We ran LAK on r2SCAN geometries on an O atom (bonded to 3 Ga; 3.99 Å from the defect) at interstitial H (charge +1; as a hydroxyl; nearest metals Ga at 2.5 Å, Ga at 2.6 Å, In at 2.6 Å, In at 2.7 Å and In at 2.7 Å) in amorphous InGaZnO4 generated with a cooling rate of 3 K/ps (remark: such values missed their lab check; a learned potential made the glass) and found that its NQCC C_Q for ¹⁷O is 4.93 MHz.